baddeleyite-type HfO2, S–vacancy complex (S_{O}–V_{O}), O sites with 3 Hf ligands, mean bond length 2.08 Å, and 3 Hf ligands, mean bond length 2.08 Å, net spin moment 0 μB when the charge is +2 and 1 μB when it is +1, metastable geometry at charge +1 / DD-r2SCAN (remark: it has rearranged away from the named sites; such values missed their lab check) / vertical emission energy for radiative electron capture at charge state +2: 0.74 eV / vertical excitation energy from the defect level to the CBM, initial charge state +1: 3.02 eV
beta-Si3N4 (No. 176), C–vacancy complex (C_{Si}–V_{N}), N site, CN = 3 (Si), d_avg = 1.73 Å, M = 0 μB (q = +3), 1 μB (q = +2) / HISS (remark: one charge is never the lowest (negative U); such values missed their lab check) / vertical emission energy for radiative electron capture at charge state +3: 2.92 eV / E_abs for hole photoemission to the valence band from q = +3 (vertical): 3.70 eV
beta-Ga2O3, Hf–vacancy complex (Hf_{Ga}–V_{O}), on an Ga site with 6 O neighbours (mean 2.00 Å) and an O site with 4 Ga neighbours (mean 2.01 Å), total moment 1 μB at q = +2 and 0 μB at q = +1, metastable geometry at q = +2 and +1 / DD-r2SCAN (remark: one charge is never the lowest (negative U); the pair isn't bound at some charges; such values missed their lab check) / vertical emission energy for radiative electron capture at charge state +2: 1.16 eV / vertical excitation energy from the defect level to the CBM, initial charge state +1: 3.76 eV
4H-SiC (No. 186), Ga–vacancy complex (Ga_{Si}–V_{Si}), Si(h) and Si(k) sites, total magnetization 3 μ_B (q = -2) and 2 μ_B (q = -3) / HISS (remark: the spin is unsure; the pair isn't bound at some charges; such values missed their lab check) / vertical emission energy for radiative electron capture at charge state -2: 0.26 eV / vertical excitation energy from the defect level to the CBM, initial charge state -3: 1.07 eV / Eem^vert (h⁺ capture, initial q = -3): 2.61 eV / E_abs for hole photoemission to the valence band from q = -2 (vertical): 3.42 eV
antiferrodistortive SrTiO3, substitutional Os on the Ti site, μ_tot(q = +2) = 2 μB, μ_tot(q = +1) = 3 μB / HSE06 (remark: depends on the cell's size; may include a distortion of the host itself; such energies were too low in their lab check) / vertical emission energy for radiative electron capture at charge state +2: 1.15 eV / vertical excitation energy from the defect level to the CBM, initial charge state +1: 2.94 eV / Eem^vert (h⁺ capture, initial q = +1): 0.41 eV / E_abs for hole photoemission to the valence band from q = +2 (vertical): 2.20 eV
α-quartz GeO2 (P3121), Hf on Ge's site, net spin 1 μB at charge +1 and 0 μB at charge 0 / DD-r2SCAN (remark: such values missed their lab check) / vertical emission energy for radiative electron capture at charge state +1: 4.79 eV / vertical excitation energy from the defect level to the CBM, initial charge state 0: 7.70 eV / Eem^vert (h⁺ capture, initial q = 0): 0.12 eV / E_abs for hole photoemission to the valence band from q = +1 (vertical): 3.04 eV
monoclinic ZrO2 (No. 14), substitutional Mg on the Zr site, μ_tot(q = +2) = 2 μB, μ_tot(q = +1) = 1 μB / DD-r2SCAN (remark: the same atoms are lower as another defect; such values missed their lab check) / vertical emission energy for radiative electron capture at charge state +2: 4.02 eV
rutile TiO2 (P42/mnm), vacancy of Ti, net spin 1 μB at charge -1 and 0 μB at charge -2, in a metastable form at charge -2 / HSE06 (remark: one charge is never the lowest (negative U); depends on the cell's size; such energies were too low in their lab check) / vertical emission energy for radiative electron capture at charge state -1: 0.16 eV / vertical excitation energy from the defect level to the CBM, initial charge state -2: 3.27 eV